Calculated properties

Compound & Case & Functional & Remark & Initial-state Ga 1s binding energy relative to the average for gallium in the defect-free film [eV] & Initial-state Ga 1s core-level binding energy shift relative to the same atom in the defect-free structure [eV] \\
\hline
amorphous indium gallium oxide with an atomic In:Ga ratio of 2:1 & Ga atom (bonded to 4 O; to 5 O without the defect; 4.00 Å from the defect) at an O vacancy (charge 0; the missing O was bonded to 2 In and 1 Ga; nearest metals In at 1.7 Å, In at 1.9 Å, Ga at 2.0 Å, In at 3.6 Å and In at 3.8 Å) & r²SCAN & not checked against measurements; a learned potential made the glass; with the core hole its sign may differ & 0.03 & 0.16 \\
amorphous 1:4:1 indium-gallium-zinc oxide & Ga atom (bonded to 6 O; 2.66 Å from the defect) at interstitial H (charge -1; as a hydroxyl; nearest metals Ga at 2.3 Å, Ga at 2.5 Å, Ga at 2.5 Å, Ga at 2.6 Å and Ga at 2.7 Å) & r²SCAN & not checked against measurements; a learned potential made the glass; it may ionize in a larger cell; metals trap two of the electrons, and in HSE06 such forms are almost never as stable as charge +1; without the cell's charged background, about 0.2 eV higher per unit of positive charge; with the core hole its sign may differ & 0.13 & 0.23 \\
amorphous gallium zinc oxide with an atomic Ga:Zn ratio of 5:1 & Ga atom (bonded to 5 O; 3.88 Å from the defect) at an O vacancy (charge 0; the missing O was bonded to 3 Ga; nearest metals Ga at 1.5 Å, Ga at 1.6 Å, Ga at 2.2 Å, Ga at 3.1 Å and Zn at 3.5 Å) & r²SCAN & not checked against measurements; a learned potential made the glass; with the core hole its sign may differ & 0.40 & 0.08 \\
amorphous 2:3:1 indium-gallium-zinc oxide & Ga atom (bonded to 5 O; 3.26 Å from the defect) at an O vacancy with one H 5.5 Å away (charge +1; as H on metal; the missing O was bonded to 1 In and 2 Ga; the metals nearest to the vacant site are Ga at 1.8 Å, Ga at 2.1 Å, In at 2.3 Å, Ga at 2.8 Å and Ga at 3.3 Å) & r²SCAN & not checked against measurements; a learned potential made the glass; without the cell's charged background, about 0.2 eV higher per unit of positive charge; with the core hole its sign may differ & 0.24 & -0.04 \\
amorphous In-Ga-Zn oxide (In:Ga:Zn = 3:1:1) & Ga atom (bonded to 5 O; 2.66 Å from the defect) at interstitial H (charge -1; as a hydroxyl; nearest metals Ga at 2.6 Å, Ga at 2.7 Å, In at 2.7 Å, In at 2.8 Å and In at 3.2 Å) & r²SCAN & not checked against measurements; a learned potential made the glass; metals trap two of the electrons, and in HSE06 such forms are almost never as stable as charge +1; without the cell's charged background, about 0.2 eV higher per unit of positive charge; with the core hole its sign may differ & 0.02 & 0.12 \\
amorphous In-Ga oxide (In:Ga = 1:2) & Ga atom (bonded to 4 O and 1 H; to 5 O without the defect; 1.74 Å from the defect) at an O vacancy holding one H (charge +1; as H on metal; the missing O was bonded to 3 Ga; nearest metals Ga at 1.7 Å, Ga at 1.9 Å, Ga at 2.2 Å, In at 3.2 Å and Ga at 3.7 Å) & r²SCAN & not checked against measurements; a learned potential made the glass; includes a lasting rearrangement of the glass; without the cell's charged background, about 0.2 eV higher per unit of positive charge; with the core hole its sign may differ & 0.64 & 0.55 \\
amorphous indium gallium oxide with an atomic In:Ga ratio of 1:5 & Ga atom (neighbours O at 1.84, 1.84 and 1.84 Å; H at 1.62 Å; nearest metal In at 2.98 Å; 1.59 Å from the defect) at an O vacancy holding one H (charge +1; as H on metal; the missing O was bonded to 1 In and 2 Ga; nearest metals Ga at 1.6 Å, In at 2.3 Å, Ga at 2.7 Å, Ga at 2.9 Å and Ga at 3.2 Å) & r²SCAN & not checked against measurements; a learned potential made the glass; includes a lasting rearrangement of the glass; without the cell's charged background, about 0.2 eV higher per unit of positive charge; with the core hole its sign may differ & 0.57 & 0.64 \\
amorphous 1:3:2 indium-gallium-zinc oxide & Ga atom (bonded to 4 O; to 5 O without the defect; 2.00 Å from the defect) at an O vacancy (charge 0; the missing O was bonded to 1 In, 1 Ga and 2 Zn; nearest metals In at 1.5 Å, Zn at 1.8 Å, Ga at 2.0 Å, Zn at 2.5 Å and Ga at 3.6 Å) & r²SCAN & not checked against measurements; a learned potential made the glass; with the core hole its sign may differ & -0.08 & 0.50 \\
amorphous gallium zinc oxide with an atomic Ga:Zn ratio of 1:2 & Ga atom (with a share of the trapped electrons; neighbours O at 1.90, 1.90, 2.08 and 2.12 Å; nearest metal Zn at 2.85 Å; 1.8 Å from the defect) at an O vacancy (charge 0; the missing O was bonded to 1 Ga and 3 Zn; nearest metals Zn at 1.6 Å, Zn at 1.7 Å, Ga at 1.8 Å, Zn at 2.3 Å and Zn at 3.5 Å) & r²SCAN & not checked against measurements; a learned potential made the glass; with the core hole its sign may differ & 0.70 & 0.26 \\
amorphous gallium zinc oxide with an atomic Ga:Zn ratio of 2:1 & Ga atom (bonded to 4 O; 2.98 Å from the defect) at interstitial H (charge +1; as a hydroxyl; nearest metals Ga at 2.3 Å, Zn at 2.6 Å, Zn at 2.6 Å, Ga at 3.0 Å and Zn at 3.3 Å) & r²SCAN & not checked against measurements; a learned potential made the glass; without the cell's charged background, about 0.2 eV higher per unit of positive charge; with the core hole its sign may differ & 0.02 & 0.06 \\